TaMo3N4 (C2/m) by PET-OMAD-S (machine-learned potential) => formation energy -0.76 eV/atom
Ba2FeI6 (Fm-3m) by LDA (remark: doubtful) => volume 34.3 Å³/atom
HfSn3S7Se (Pm), +1% [100] uniaxial strain by PBE+D3(BJ) => energy relative to the unstrained cell 0.707 meV/atom, uniaxial stress, positive in tension 1.026 GPa
Ru2Ir2Co (R3m), +3% [0001] uniaxial strain by PBEsol => volume 13.4 Å³/atom
V6BiN2 (P312) by PET-OMAD-S (machine-learned potential) => elastic constant C11 146.0 GPa, elastic constant C12 260.0 GPa, elastic constant C13 146.8 GPa, elastic constant C33 271.0 GPa, elastic constant C44 61.32 GPa
WTaRh3Al7 (P312) by PBE (remark: doubtful) => density of states within about 0.4 eV of the Fermi level 0.663 states/eV per atom
TiSSe (P3m1) by PBE+D3(BJ) => density 4.543 g/cm³, mean distance to the nearest neighbour 2.450 Å, lattice constant a 3.416 Å, lattice constant c 5.745 Å, mean distance from the Ti site to its 6 nearest neighbours 2.476 Å
ScIn2GaO6 (R3) by MACE-MPA-0+D3(BJ) (machine-learned potential) => bulk modulus 168 GPa